DFT results

- clean α-Al2O3(0001) surface, C atom (bonded to 3 H and N; C-N 1.47 Å; one of 5 alike) of intact adsorbed ZrCp(NMe2)3, coverage 0.73 per nm²: r2SCAN ΔSCF on r2SCAN+rVV10 geometries (remark: not checked against measurements; partly dissociated, with a bond stretched by over 18%; at best metastable, as a reacted form is lower) ΔBE(C 1s) relative to C bound to 3 H and N in CpZr(NMe2)3 vapor -0.35 eV, initial-state part of the C 1s shift (relative to C bonded to 3 H and N in gaseous ZrCp(NMe2)3) 0.47 eV, final-state (screening) part of the C 1s shift (relative to C bonded to 3 H and N in gaseous ZrCp(NMe2)3) -0.82 eV
- clean W(110), C atom (in C6H5CoO; bonded to O and Co, and to 3 W of the surface) of the adsorbed product of the step CoCp(CO)2 → Co(C5H5)(CO)* + CO*, coverage 0.88 per nm²: r2SCAN ΔSCF on r2SCAN+rVV10 geometries (remark: not checked against measurements; the product may have lower forms) C 1s core-level shift relative to C bonded to O and Co in gas-phase CoCp(CO)2, after adding the work function of the adsorbate-free surface -3.47 eV, initial-state part of the C 1s shift (relative to C bonded to O and Co in gaseous CoCp(CO)2, after adding the adsorbate-free surface's work function) 0.11 eV, final-state (screening) part of the C 1s shift (relative to C bonded to O and Co in gaseous CoCp(CO)2, after adding the adsorbate-free surface's work function) -3.58 eV
- Si0.5Ge0.5(100)(2×1) surface with one hydrogen atom bonded to each end of every dimer, C atom (in CH3; bonded to 3 H, and to Si of the surface; one of 2 alike) of reacted InMe3 (split into CH3In (on Ge) and 2 × CH3 (on Si)), coverage 0.82 per nm²: r2SCAN ΔSCF on r2SCAN+rVV10 geometries (remark: not checked against measurements; one random arrangement of the alloy; other products may be lower) chemical shift ΔEb of the C 1s core level relative to C with 3 H and one In as bonded neighbours in an isolated In(CH3)3 molecule -0.30 eV, initial-state part of the C 1s shift (relative to C bonded to 3 H and In in gaseous InMe3) 1.29 eV, final-state (screening) part of the C 1s shift (relative to C bonded to 3 H and In in gaseous InMe3) -1.59 eV
- bare β-Si3N4 (0001) surface, C atom (in C2H5Zn; bonded to 2 H, C and Zn, and to Si of the surface) of reacted ZnEt2 (split into C2H5Zn (on N and Si) and C2H5 (on Si)), coverage 0.67 per nm²: r2SCAN ΔSCF on r2SCAN+rVV10 geometries (remark: not checked against measurements; the surface is metastable, as it has a lower form; other products may be lower) core-level C 1s binding-energy shift (relative to C bonded to 2 H, C and Zn in gaseous ZnEt2) 0.73 eV, initial-state part of the C 1s shift (relative to C bonded to 2 H, C and Zn in gaseous ZnEt2) 2.06 eV, final-state (screening) part of the C 1s shift (relative to C bonded to 2 H, C and Zn in gaseous ZnEt2) -1.33 eV